Computed values

* orthorhombic Rb5Li8Mg6H8F17 in No. 38: r²SCAN+rVV10 average volume per atom 11 Å^3/atom